First-principles data

Compound	Space group	Method	Result	experiment
double perovskite Ba2InNbO6	-	DFT (r2SCAN)	density-of-states mass of the electrons 6.27 mₑ; density-of-states mass of the holes 7.11 mₑ; electrons' least distance to the next band, among the states near their edge 0.15 eV; electron mass in the lightest direction 2.50 mₑ; electron mass in the heaviest direction 2.50 mₑ; distance from the electrons' edge to the other spin's 0.00 eV	-
olivine Cd2GeO4	-	r2SCAN+rVV10	density-of-states mass of the electrons 0.26 mₑ; density-of-states mass of the holes 4.17 mₑ; electrons' least distance to the next band, among the states near their edge 1.82 eV; electron mass in the lightest direction 0.25 mₑ; electron mass in the heaviest direction 0.28 mₑ; distance from the electrons' edge to the other spin's 0.00 eV	Cd2GeO4 (amorphous): electron mass = 0.33 m_e
Mg2Ga2O5	Ima2	r2SCAN+rVV10	density-of-states mass of the electrons 0.32 mₑ; density-of-states mass of the holes 3.04 mₑ; electrons' least distance to the next band, among the states near their edge 3.55 eV; electron mass in the lightest direction 0.32 mₑ; electron mass in the heaviest direction 0.35 mₑ; distance from the electrons' edge to the other spin's 0.00 eV	-
InSiS3	R-3	DFT (r2SCAN)	density-of-states mass of the electrons 0.28 mₑ; density-of-states mass of the holes 2.35 mₑ; electrons' least distance to the next band, among the states near their edge 1.00 eV; electron mass in the lightest direction 0.24 mₑ; electron mass in the heaviest direction 0.40 mₑ; distance from the electrons' edge to the other spin's 0.00 eV	-
Ca2SbH	P4/nmm	r2SCAN+rVV10	density-of-states mass of the electrons 0.83 mₑ; density-of-states mass of the holes 0.71 mₑ; electrons' least distance to the next band, among the states near their edge 0.00 eV; electron mass in the lightest direction 0.40 mₑ; electron mass in the heaviest direction 0.58 mₑ; distance from the electrons' edge to the other spin's 0.00 eV	-
orthorhombic perovskite TbFeO3	-	r2SCAN+U+rVV10, without spin-orbit coupling, at 300 K	density-of-states mass of the electrons 3.12 mₑ; density-of-states mass of the holes 2.89 mₑ	-
SrMg2As2	P-3m1	r2SCAN, without spin-orbit coupling, at 300 K	density-of-states mass of the electrons 1.41 mₑ; density-of-states mass of the holes 1.55 mₑ	-
inverse spinel Zn2SnO4	P4122	r2SCAN+rVV10	density-of-states mass of the electrons 0.24 mₑ; density-of-states mass of the holes 10.38 mₑ; electrons' least distance to the next band, among the states near their edge 2.94 eV; electron mass in the lightest direction 0.25 mₑ; electron mass in the heaviest direction 0.25 mₑ; distance from the electrons' edge to the other spin's 0.00 eV	Zn2SnO4 (Fd-3m): electron mass = 0.23 m_e
Al2Ge2O7	C2/c	r2SCAN+rVV10	density-of-states mass of the electrons 0.40 mₑ; density-of-states mass of the holes 7.94 mₑ; electrons' least distance to the next band, among the states near their edge 1.87 eV; electron mass in the lightest direction 0.39 mₑ; electron mass in the heaviest direction 0.43 mₑ; distance from the electrons' edge to the other spin's 0.00 eV	-
TbCuTe2	P3m1	DFT (r2SCAN)	density-of-states mass of the electrons 1.50 mₑ; density-of-states mass of the holes 0.97 mₑ; electrons' least distance to the next band, among the states near their edge 1.70 eV; electron mass in the lightest direction 0.42 mₑ; electron mass in the heaviest direction 1.02 mₑ; distance from the electrons' edge to the other spin's 0.00 eV	-
Bi2In4Se9	P21/m	a calculation of effective masses (r2SCAN on HSE06+D3's structure, without spin-orbit coupling)	density-of-states mass of the electrons 0.44 mₑ; density-of-states mass of the holes 2.56 mₑ; mean hole mass 1.21 mₑ; electrons' least distance to the next band, among the states near their edge 0.16 eV; electron mass in the lightest direction 0.19 mₑ; electron mass in the heaviest direction in r2SCAN 0.44 mₑ	-
Cd4BeS5	I-4	DFT (r2SCAN)	density-of-states mass of the electrons 0.20 mₑ; density-of-states mass of the holes 2.42 mₑ; electrons' least distance to the next band, among the states near their edge 2.79 eV; electron mass in the lightest direction 0.20 mₑ; electron mass in the heaviest direction 0.21 mₑ; distance from the electrons' edge to the other spin's 0.00 eV	-
ZnSbO2Cl	P21/m	r2SCAN+rVV10	density-of-states mass of the electrons 0.67 mₑ; density-of-states mass of the holes 1.46 mₑ; electrons' least distance to the next band, among the states near their edge 0.87 eV; electron mass in the lightest direction 0.54 mₑ; electron mass in the heaviest direction 0.87 mₑ; distance from the electrons' edge to the other spin's 0.00 eV	-
AgZnGaTe3	I-42d	r2SCAN+rVV10	density-of-states mass of the electrons 0.10 mₑ; density-of-states mass of the holes 0.72 mₑ; electrons' least distance to the next band, among the states near their edge 0.79 eV; electron mass in the lightest direction 0.10 mₑ; electron mass in the heaviest direction 0.11 mₑ; distance from the electrons' edge to the other spin's 0.00 eV	-
AcH3	Fm-3m	DFT (r2SCAN)	density-of-states mass of the electrons 2.51 mₑ; density-of-states mass of the holes 0.35 mₑ; mean hole mass in r2SCAN 0.35 mₑ; electrons' least distance to the next band, among the states near their edge 0.00 eV; electron mass in the lightest direction 0.53 mₑ; electron mass in the heaviest direction 0.53 mₑ	-
SrAl2S4	Cccm	DFT (r2SCAN)	density-of-states mass of the electrons 1.04 mₑ; density-of-states mass of the holes 3.01 mₑ; electrons' least distance to the next band, among the states near their edge 0.20 eV; electron mass in the lightest direction 0.52 mₑ; electron mass in the heaviest direction 1.91 mₑ; distance from the electrons' edge to the other spin's 0.00 eV	-
chalcopyrite BeSnAs2	I-42d	r2SCAN+rVV10	density-of-states mass of the electrons 0.66 mₑ; density-of-states mass of the holes 0.75 mₑ; electrons' least distance to the next band, among the states near their edge 0.06 eV; electron mass in the lightest direction 0.23 mₑ; electron mass in the heaviest direction 1.45 mₑ; distance from the electrons' edge to the other spin's 0.00 eV	-
Mg2HgS3	Fdd2	DFT (r2SCAN)	density-of-states mass of the electrons 0.27 mₑ; density-of-states mass of the holes 2.27 mₑ; electrons' least distance to the next band, among the states near their edge 0.92 eV; electron mass in the lightest direction 0.25 mₑ; electron mass in the heaviest direction 0.30 mₑ; distance from the electrons' edge to the other spin's 0.00 eV	-
Bi3WO7	C2	r2SCAN+rVV10	density-of-states mass of the electrons 1.41 mₑ; density-of-states mass of the holes 2.78 mₑ; electrons' least distance to the next band, among the states near their edge 0.03 eV; electron mass in the lightest direction 0.97 mₑ; electron mass in the heaviest direction 2.31 mₑ; distance from the electrons' edge to the other spin's 0.00 eV	-
Ag2SiF6	P-3m1	r2SCAN+rVV10	density-of-states mass of the electrons 0.50 mₑ; density-of-states mass of the holes 17.81 mₑ; electrons' least distance to the next band, among the states near their edge 3.72 eV; electron mass in the lightest direction 0.49 mₑ; electron mass in the heaviest direction 0.52 mₑ; distance from the electrons' edge to the other spin's 0.00 eV	-
NaNd3GeS7	P63	a calculation of effective masses (r2SCAN on HSE06's structure, without spin-orbit coupling)	density-of-states mass of the electrons 1.53 mₑ; density-of-states mass of the holes 2.56 mₑ; mean hole mass 1.60 mₑ; electrons' least distance to the next band, among the states near their edge 0.31 eV; electron mass in the lightest direction 0.59 mₑ; electron mass in the heaviest direction 1.36 mₑ	-
PdSeO4	C2/c	DFT (r2SCAN)	density-of-states mass of the electrons 6.83 mₑ; density-of-states mass of the holes 6.65 mₑ; electrons' least distance to the next band, among the states near their edge 0.00 eV; electron mass in the lightest direction 2.15 mₑ; electron mass in the heaviest direction 5.51 mₑ; distance from the electrons' edge to the other spin's 0.00 eV	-
beta-AgVO3	Cm	r2SCAN+rVV10	density-of-states mass of the electrons 6.80 mₑ; density-of-states mass of the holes 12.28 mₑ; electrons' least distance to the next band, among the states near their edge 0.02 eV; electron mass in the lightest direction 2.58 mₑ; electron mass in the heaviest direction 9.97 mₑ; distance from the electrons' edge to the other spin's 0.00 eV	-
Zn2BeO3	Cmc21	r2SCAN+rVV10	density-of-states mass of the electrons 0.33 mₑ; density-of-states mass of the holes 2.11 mₑ; electrons' least distance to the next band, among the states near their edge 4.05 eV; electron mass in the lightest direction 0.33 mₑ; electron mass in the heaviest direction 0.35 mₑ; distance from the electrons' edge to the other spin's 0.00 eV	-